Simulation summary

r2SCAN+rVV10 on rev-vdW-DF2 geometries gives an ordered monolayer of the phosphonic acid C6H2F5O3P (R-PO(OH)2 → RPO3H* + ½ H2, R = pentafluorophenyl) on bare Au(111) (3.43 molecules per nm², 2 per cell) (remark: not checked against measurements; without the herringbone reconstruction) a reaction energy per molecule (from the uncoated surface and the gas, negative if favourable) of -0.96 eV and a work function of the uncoated surface of 5.28 eV. BEEF-vdW on rev-vdW-DF2 geometries predicts that an ordered monolayer of the phosphonic acid C18H39O3P (R-PO(OH)2 → RPO3H* + H*, R = octadecyl, H* on a surface anion) on unmodified RuO2 (110) surface (2.55 molecules per nm², 1 per cell) (remark: not checked against measurements; r2SCAN+rVV10's magnetism here may be an artefact; without spin, though the layer may be magnetic) has a reaction energy per molecule (from the uncoated surface and the gas, negative if favourable) of -4.13 eV. r2SCAN+rVV10 on rev-vdW-DF2 geometries predicts that an ordered monolayer of the phosphonic acid C4H11O3P (R-PO(OH)2 → RPO3* + H2, R = butyl) on bare Al(111) (3.63 molecules per nm², 1 per cell) (remark: not checked against measurements; a thicker slab binds a little more weakly) has a reaction energy per molecule (from the uncoated surface and the gas, negative if favourable) of -3.58 eV. optB88-vdW on rev-vdW-DF2 geometries predicts that an ordered monolayer of the carboxylic acid C12H24O3 (R-COOH → RCOO* + H*, R = 11-hydroxyundecyl, H* on a surface anion) on pristine anatase TiO2(101) (3.45 molecules per nm², 2 per cell) (remark: not checked against measurements) has a reaction energy per molecule (from the uncoated surface and the gas, negative if favourable) of -2.66 eV. r2SCAN+rVV10 on rev-vdW-DF2 geometries predicts that an ordered monolayer of the carboxylic acid C19H38O2 (R-COOH → RCOO* + H*, R = octadecyl, H* on a surface anion) on unmodified GaN (10-10) surface (2.43 molecules per nm², 2 per cell) (remark: not checked against measurements) has a reaction energy per molecule (from the uncoated surface and the gas, negative if favourable) of -5.03 eV. optB88-vdW on rev-vdW-DF2 geometries predicts that an ordered monolayer of the carboxylic acid C12H25NO2 (R-COOH → RCOO* + H*, R = 11-aminoundecyl, H* on a surface anion) on clean wurtzite ZnO(10-10) (4.47 molecules per nm², 3 per cell) (remark: not checked against measurements) has a reaction energy per molecule (from the uncoated surface and the gas, negative if favourable) of -3.42 eV. optB88-vdW on rev-vdW-DF2 geometries gives an ordered monolayer of the phosphonic acid C8H19O3P (R-PO(OH)2 → RPO3H* + ½ H2, R = octyl) on bare CoSi2(111), ending in a Si-Co-Si trilayer (4.1 molecules per nm², 2 per cell) (remark: not checked against measurements; a packing that reacted further is lower, so the layer may not last; a proton has passed between the heads, so the equation gives their average form; includes a rearrangement of the surface) a reaction energy per molecule (from the uncoated surface and the gas, negative if favourable) of -2.79 eV. optB88-vdW on rev-vdW-DF2 geometries gives an ordered monolayer of the alcohol C10H5F17O (R-OH → RO* + H*, R = 1H,1H,2H,2H-perfluorodecyl, H* on a surface anion) on clean rutile SnO2(110) (1.86 molecules per nm², 2 per cell) (remark: not checked against measurements; sensitive to the slab's thickness) a reaction energy per molecule (from the uncoated surface and the gas, negative if favourable) of -3.06 eV. BEEF-vdW on rev-vdW-DF2 geometries predicts that an ordered monolayer of the silanetriol C8H20O3Si (O-H* + R-Si(OH)3 → O-Si(OH)2R* + H2O, R = octyl) on Si(111), with one OH on each top Si atom (3.91 molecules per nm², 2 per cell) (remark: not checked against measurements; the silanes aren't cross-linked) has a reaction energy per molecule (from the uncoated surface and the gas, negative if favourable) of -0.96 eV. rev-vdW-DF2 gives an ordered monolayer of the phosphonic acid C11H23O3P (R-PO(OH)2 → RPO3H* + ½ H2, R = undec-10-enyl) on unmodified tungsten (110) (3.54 molecules per nm², 1 per cell) (remark: not checked against measurements) a reaction energy per molecule (from the uncoated surface and the gas, negative if favourable) of -3.50 eV, a reaction energy per area (from the uncoated surface and the gas, negative if favourable) of -12.4 eV/nm² and a work function of the uncoated surface of 5.06 eV. r2SCAN+rVV10 on rev-vdW-DF2 geometries gives an ordered monolayer of the silanetriol C6H3F5O3Si (O-H* + R-Si(OH)3 → O-Si(OH)2R* + H2O, R = pentafluorophenyl) on β-Si3N4(0001) substrate with 6.0 OH sites/nm² and 6.0 NH sites/nm² (4 molecules per nm², 2 per cell) (remark: not checked against measurements; the silanes aren't cross-linked; the uncoated surface has a lower, rebuilt form) a reaction energy per molecule (from the uncoated surface and the gas, negative if favourable) of -0.88 eV. r2SCAN+rVV10 on rev-vdW-DF2 geometries gives an ordered monolayer of the sulfonic acid C4H10O3S (R-SO3H → RSO3* + H*, R = butyl, H* on a surface anion) on clean β-Ga2O3(010) slab (4.37 molecules per nm², 3 per cell) (remark: not checked against measurements; the uncoated surface has a lower, rebuilt form) a reaction energy per molecule (from the uncoated surface and the gas, negative if favourable) of -3.30 eV.